First-principles data

SrRuTeO₆ [P312, #149]
functional: BEEF-vdW
volume per atom: 15 Å³/atom

SrLi₆F₈ [R3̄, #148]
functional: r2SCAN+D3(BJ)
average ε∞: 1.991
mean long-wavelength refractive index: 1.411
Δn (ne − no): -0.003

ordered Al₀.₆In₀.₄As [Imm2, #44]
functional: PET-MAD-S 1.6 (machine-learned potential)
min. optical phonon freq. at Γ (imag. as negative): 51.73 cm⁻¹

Rb₂SeCl₄IBr [I4mm, #107], shear strain of +2.25% between the [100] and [001] directions
functional: r²SCAN
remark: doubtful: two programs disagree under PBEsol
avg. NN distance rNN: 2.748 Å

CaCo₂SiSb [I4mm, #107], +1.2% equibiaxial strain in (001)
functional: GGA-PBEsol
calculated Eg: 0.0 eV

K3AgC4N4 [R3c]
functional: r2SCAN+D3(BJ)-ATM
volume per atom: 20 Å³/atom

Ta₂PtPd [Cmmm, #65], under biaxial strain of +1.5% in the (001) plane, other dimensions fixed
functional: BEEF-vdW
min. optical phonon freq. at Γ (imag. as negative): 53.99 cm⁻¹

Pb3CdTe4 [C2/m]
functional: GFN1-xTB (tight binding)
remark: without LO-TO splitting
highest Γ-point phonon frequency: 150 cm⁻¹

MgHg₅Se₄Te₂ [P3m1, #156]
functional: r2SCAN+SOC
formation enthalpy: -0.4 eV/atom

Ba3Mg3Sb2AsH3 [R3]
functional: HSE
calculated smallest direct gap: 2.757 eV

Ti8NbVCo2 [I4/mmm], +1% biaxial strain in the (001) plane
functional: GGA-PBEsol
remark: doubtful
energy relative to the unstrained structure: 1.552 meV per atom

SrCuBiTe₃ [P2₁/m, #11]
functional: GGA-PBEsol
remark: without LO-TO splitting
highest Γ-point phonon frequency: 166 cm⁻¹